Calculated properties

formula & symmetry & system & functional & remark & result \\
\hline
isolated slab with 8 metal-atom layers built from bulk ferroelectric Pca21 Hf$_{0.5}$Zr$_{0.5}$O$_{2}$ in the (011) orientation & - & polar axis c, Hf and Zr in alternate planes, at +1.5% biaxial strain, bare, faces named by its polarization as cut & PBEsol on r2SCAN+rVV10 geometries & not checked against measurements; the film left that phase as it relaxed, and what it became depends on the search & (E$_{slab}$ − N·E$_{bulk}$)/(2A), with E$_{bulk}$ at the same strain as the slab 1.290 J/m²; ΔE vs. unstrained bulk m-phase (P21/c) 462.9 meV per cation; electron potential energy in vacuum outside the positive polar surface minus that outside the negative one 0.01 eV \\
clean Ru(0001) & - & tricarbonyl(trimethylenemethane)ruthenium adsorbed on a full inhibitor layer of ethanethiol (bound by EtSH → C2H5S* + ½ H2; 6.3 per nm²), less one molecule per cell,, 1.57 nm² surface unit cell & optB88-vdW//r2SCAN+rVV10 & not checked against measurements & adsorption energy for molecular (undissociated) adsorption, negative if favourable -0.54 eV \\
SiH$_{4}$* + Br* -> SiH$_{3}$* + HBr* step on the Si-terminated tetragonal WSi$_{2}$(112) slab & - & - & r2SCAN+rVV10//rev-vdW-DF2 & not checked against measurements & reaction energy with each species adsorbed separately 0.74 eV \\
2D SnS (monolayer, SnS prototype) & - & ε$_{biaxial}$ = +1%, nonpolar geometry using the polar state's lattice vectors & r2SCAN & not checked against measurements & total-energy difference E − E(polar) 270.24 meV per 4-atom cell \\
free pair of neutral carbon and palladium atoms & - & lowest-energy electronic solution found, vs. two non-interacting atoms & scalar-relativistic ωB97M-V & not checked against measurements & E$_{int}$ at R = 0.45 Å 771.4 eV; E$_{int}$ at R = 0.5 Å 575.8 eV; E$_{int}$ at R = 0.6 Å 326.8 eV; E$_{int}$ at R = 0.7 Å 180.2 eV; E$_{int}$ at R = 0.8 Å 99.02 eV; E$_{int}$ at R = 0.9 Å 54.45 eV \\
SiH4 adsorbed on Ni/Si-terminated NiSi(010) (axes b < a < c) & - & - & r2SCAN+rVV10//rev-vdW-DF2 & the same calculation in rev-vdW-DF2 missed its lab check; some starts fell apart, so it may be short-lived & adsorption energy E$_{ads}$ (negative = bound) -0.99 eV \\
hydrolytic P–O bond scission of PH(O)(OCH$_{2}$CH$_{3}$)-OCH$_{2}$CH$_{3}$ by H$_{3}$O⁺ in aqueous acid & - & 3 added explicit waters, c(etchant) = 1 mol/L, along the associative path & ωB97M-V/C-PCM//B3LYP-D4 & this method missed its lab check; a lower path may exist; probably too high, as the hydronium must stay beside the bond & free energy of activation ΔG$_{act}$ (25 °C, max. rise from reactants or any prior minimum) 116.1 kJ mol⁻¹; log10 k (Eyring, per bond, k in s⁻¹, 25 °C, 1 M etchant) -7.5 \\
OH-terminated amorphous SiO$_{2}$ (4.1 OH nm⁻²) & - & MoO2Cl2 adsorbed on a full inhibitor layer of trimethoxy(phenyl)silane (bound by SiPh(OMe)3 + H* → SiC8H11O2* + CH4O; 2.1 per nm²), less one molecule per cell,, 1.45 nm² surface unit cell & transition-state theory on optB88-vdW//r2SCAN+rVV10 & not checked against measurements; one patch of a glass that a learned potential made; the reference layer relaxed to a lower form; the slab has a lower form; with estimated vibrations & activation energy for molecular desorption from the Arrhenius equation at 400 °C 1.05 eV; log10 of the first-order rate constant for molecular desorption in s⁻¹ at 250 °C 7.5; log10 of the first-order rate constant for molecular desorption in s⁻¹ at 400 °C 9.8; log10 of the first-order rate constant for molecular desorption in s⁻¹ at 550 °C 11.2 \\
amorphous In-Ga-Zn-O (In:Ga:Zn = 5:1:3) & - & In atom (bonded to 6 O at 2.02 to 2.28 Å), quenched sample no. 1, free of defects & r2SCAN & such values missed their lab check, which had only other elements; a learned potential made the glass; the sign means little, as η is near 1 & C_Q (e²qQ/h) of ¹¹⁵In -159 MHz; electric field gradient asymmetry parameter 0.92 \\
HF on clean monoclinic HfO$_{2}$(-111) & - & coverage 0.76 per nm², reacted: split into F (on Hf) and H (on O), 1 F-H bond opened & r2SCAN+rVV10 & not checked against measurements & adsorption energy of the reacted state relative to the gas-phase molecule (negative if exothermic) -2.23 eV \\
amorphous ternary oxide containing indium and zinc in a mole ratio of 1 to 1 & - & O atom (bonded to 2 In and 2 Zn; 2.81 Å from the defect) at an O vacancy (charge 0; the missing O was bonded to 1 In and 3 Zn; nearest metals In at 1.7 Å, Zn at 1.7 Å, Zn at 1.7 Å, Zn at 2.6 Å and Zn at 3.3 Å) & r2SCAN & such values missed their lab check; a learned potential made the glass & ¹⁷O NMR quadrupolar coupling parameter C_Q 4.12 MHz; electric field gradient asymmetry parameter 0.29 \\
cubic In$_{2}$O$_{3}$ & - & complex formed by a F-for-O substitution and an In-site vacancy, charge -2, on the In site with 6 O at 2.18 Å, atom: F with 3 In at 2.15 to 2.35 Å and 2 O at 2.71 Å, part of the defect & HSE06 ΔSCF on r2SCAN geometries & such values missed their lab check, which had only other elements & F 1s binding energy minus that of fluorine substituting for oxygen in charge state +1 -1.56 eV \\
the gas-phase dissociation WO2Cl2 → WO2Cl + Cl & - & - & ωB97M-V//ωB97X-D3(BJ) & not checked against measurements & bond dissociation energy (BDE) at 0 K 4.54 eV \\
GaN & - & complex formed by a Ge-for-Ga substitution and a Ga-site vacancy, ground-state structure at each charge state q & DD-r2SCAN & not checked against measurements & relaxation volume ΔV$_{rel}$ of the -1 charge state, Fermi energy at the valence band edge 1.2 Å^3; charge-state -1 relaxation volume, Fermi level pinned to the conduction band edge -4.8 Å^3; rate of change of the formation energy with equibiaxial tensile strain in (001), charge -1, Fermi level at the top of the valence band -39 meV/%; dE_f/dε for uniaxial stress ∥ [100] (ε > 0 in tension, q = -1, E$_{F}$ = E$_{VBM}$, min. over orientations) -17 meV/%; maximum strain derivative of the defect formation energy over orientations, uniaxial tension along [100], charge state -1, Fermi level at the VBM -12 meV/% \\
Ir & Fm-3m, #225 & S interstitial, S absorbed from S$_{2}$ gas into its preferred site, coordinated to 6 Ir & RPBE on rescaled r2SCAN geometries & not checked against measurements; the small cell strains the interstitial, raising its energy & heat of solution without zero-point correction 4.33 eV; energy of solution corrected for zero-point vibrations using r2SCAN frequencies 4.40 eV \\
exchange reaction SnCl$_{4}$(g) + Al(C$_{2}$H$_{5}$)$_{3}$(g) → Sn(C$_{2}$H$_{5}$)Cl$_{3}$(g) + Al(C$_{2}$H$_{5}$)$_{2}$Cl(g) & - & - & transition-state theory with Eckart tunneling on PW6B95-D3(BJ)//ωB97X-D3(BJ) & not checked against measurements; overstated, as the saddle lies below the reactants & common logarithm of the high-pressure limiting rate coefficient in cm³ molecule⁻¹ s⁻¹ at 100 °C -13.6; common logarithm of the high-pressure limiting rate coefficient in cm³ molecule⁻¹ s⁻¹ at 200 °C -14.0; common logarithm of the high-pressure limiting rate coefficient in cm³ molecule⁻¹ s⁻¹ at 300 °C -14.2; common logarithm of the high-pressure limiting rate coefficient in cm³ molecule⁻¹ s⁻¹ at 400 °C -14.4 \\
TiN(111), with a full layer of O in the places of the next N, and H on one O in three & - & surface Ti atom (bonded to 3 O, and to 2 O of the adsorbate; 0.9 Å above the adsorbate-free surface's top heavy atom) beside reacted H2O2 (split into 2 × OH (on Ti)), coverage 1.08 per nm² & PBEsol ΔSCF on r2SCAN+rVV10 geometries & its lab check passed, but had no case like this; an idealized termination; its calibration, in a metal, may not carry over; other products may be lower & Ti 2p3/2 BE (vs. E$_{F}$, one-point calibration to experiment) 456.06 eV \\
gas-phase reaction HfCpCl3 + HOSiH2OSiH2OH → Hf(OSiH2OSiH2OH)CpCl2 + HCl & - & path: proton relay through the neighboring OH; second reactant: a molecular model of a pair of neighbouring silanols; surface modeled: silica & PBE0-D3(BJ)//ωB97X-D3(BJ) & not checked against measurements; the direct proton transfer may be lower & enthalpy of activation at 298 K (singlet pathway, from separated reactants) -7.2 kJ mol⁻¹ \\
gaseous [VI4]2 & - & - & PBE0-D3(BJ) & a ground state's spin is unsure & V-I bond length (central atom to ligand) 2.487 Å; IAO net atomic charge on the central vanadium atom 0.82 e; Bader charge of the central V atom 1.45 e; central atom–central atom distance 5.312 Å \\
Mo & Im-3m, #229 & freestanding 0.18-nm-thick (111)-oriented thin film, 2-atomic-layer-thick film & r2SCAN & magnetic here, unlike the bulk, perhaps spuriously & relaxed interlayer distance between layers 1 and 2 from the top 0.595 Å \\
Cu substituting for Al at the coincidence interface of Al-terminated θ-CuAl2(001) with Ti(0001) & - & 1.08 nm² per antisite atom, 3:15 coincidence of surface unit cells, 15° in-plane rotation, strain in Ti of 0.1% and -3.6% & r2SCAN & not checked against measurements; an idealized interface, with no sites tried inside the Ti; the partner has distorted; may not be fully relaxed; the host has moments that may be an artifact; the interface was relaxed in a higher electronic state; the conductor would break within itself first & free-surface segregation energy from a substitutional site in bulk CuAl2 (negative if bound) (antisite atom on the Ti fracture surface) 0.13 eV \\
Si dangling bond (backed by two Si and one O) with added F near the interface of HfO2/SiO2 on Si(001) & - & d = 0.6 Å into Si, interface 1: upper Si(001)/SiO$_{2}$ & HSE06 & one site in one model; the site was built around H, so may be tight; a lower structure may be missing; not checked against measurements & binding energy E$_{b}$ (> 0 if bound) with respect to the F interstitial 6.5 Å deep in Si, for E$_{F}$ at the Si VBM 2.31 eV; fluorine binding energy relative to its interstitial position 6.5 Å into the silicon (Fermi energy at the centre of the Si band gap, positive if favourable) 3.28 eV; binding energy E$_{b}$ vs. F_i located 6.5 Å into the Si (E$_{F}$ at the Si CBM, positive = bound) 3.31 eV \\
single interstitial Al atom in a-Si$_{4}$O$_{5}$N$_{2}$ & - & midgap Fermi level & HSE06 on r2SCAN geometries & not checked against measurements; a learned potential made the glass & q of the most stable charge state 1 e \\
MoP & P-6m2, #187 & freestanding 0.84-nm-thick (10-10)-oriented thin film, thickness: 6 atomic layers, termination: asymmetric (P on top), adsorbate: F (ordered, top side only), coverage: 9.7 atoms/nm² & RPBE on rescaled r2SCAN geometries & this method missed its lab check on elements' work functions & electron work function W, mean of the top and bottom sides 4.88 eV \\